First-principles data

crystal & symmetry & case & method & remark & result \\
\hline
InBiOTe & Cmme & pressurized to 1.5 GPa & GGA-PBEsol & - & V/N 23 Å³/atom \\
Rb$_2$KInBr$_4$ & P2/m & - & RS-DDH & - & calculated band gap 5.1 eV \\
ScPt$_2$Ag & P4/mmm & - & MS-PBEl & - & formation energy from the elements -0.7 eV atom⁻¹ \\
Ta5NbS6 & P-31m & - & DFT-LDA & - & formation energy from the elements -1.1 eV atom⁻¹ \\
InAl$_2$P$_3$ & P3m1 & - & SCAN & - & calculated minimum direct band gap 2.373 eV \\
KTaO3 & Pm-3m & +2% uniaxial strain along [111] & r²SCAN & - & frequency of the lowest Γ-point optical mode (negative values denote imaginary frequencies) -83.89 1/cm \\
AsPTe3 & Cm & - & M05-2X & - & calculated minimum direct band gap 2.548 eV \\
Ni2CuZn5 & I4/mmm & - & HSE & - & V/N 13 Å³/atom \\
CsRb$_2$MgCl$_5$ & Immm & same cell size and shape as CsRb$_2$MgBr$_5$ & r²SCAN & - & mean nearest-neighbour (NN) spacing 2.876 Å; mean first-shell distance at the Cl site 2.593 Å \\
GePb$_2$Te$_3$ & P$\bar{3}$m1 & pressurized to 4 GPa & r²SCAN & without LO-TO splitting & maximum zone-center phonon frequency (no LO-TO splitting) 153 1/cm \\
CoNiAl$_2$ & P4/mmm & same cell size and shape as CoNiZn$_2$ & HSE & without LO-TO splitting & maximum zone-center phonon frequency (no LO-TO splitting) 319 1/cm \\
In$_4$AlSb$_5$ & R3m & - & GGA-PBEsol & without LO-TO splitting & maximum zone-center phonon frequency (no LO-TO splitting) 304 1/cm \\
HfIn$_3$N$_4$ & Pm$\bar{3}$m & - & r²SCAN+SOC & - & formation energy from the elements -0.3 eV atom⁻¹ \\
V$_4$InGaC$_2$ & P$\bar{6}$m2 & - & r²SCAN+D3(BJ)-ATM & - & average DOS within approximately ±0.2 eV of the Fermi level 0.587 states/eV per atom \\
Ag2CdTiS2Te2 & Fmm2 & - & r²SCAN & without LO-TO splitting & maximum zone-center phonon frequency (no LO-TO splitting) 392 1/cm \\
TiCo$_2$Ge & I4/mmm & - & PET-OMat-S (machine-learned potential) & - & V/N 12 Å³/atom \\
lithium monoboride & P6$_3$/mmc & - & r²SCAN+SOC & - & V/N 11 Å³/atom \\
LaHgPO & P4/nmm & - & r²SCAN & - & formation energy from the elements -1.8 eV atom⁻¹ \\
SnMgSe$_2$ & P6$_3$mc & - & BEEF-vdW & - & formation energy from the elements -0.8 eV atom⁻¹ \\
potassium calcium bromide & R$\bar{3}$ & - & DFT-LDA & - & calculated band gap 4.3 eV \\
Mg$_2$Cd$_2$HgSeTe$_4$ & Cm & - & r²SCAN & - & V/N 33 Å³/atom \\
Ba$_2$MnO$_2$Cl$_2$ & I4/mmm & - & r²SCAN+rVV10 & not the ground state; without LO-TO splitting & maximum zone-center phonon frequency (no LO-TO splitting) 402 1/cm \\
Mg$_2$CdZnO$_4$ & P$\bar{4}$m2 & - & GGA-PBEsol & - & calculated minimum direct band gap 1.320 eV \\
Ti2Ag & I4/mmm & - & r²SCAN & - & bulk resistivity at room temperature 22 μΩ cm \\